crystal; space group; functional; remark; energy of mixing from ZrTiO4 and HfTiO4 in the P21/m structure [meV/atom]
HfZrTi2O8; Pm, #6; DFT (PBEsol); doubtful: it includes the strain energy of another functional's geometry; 0.271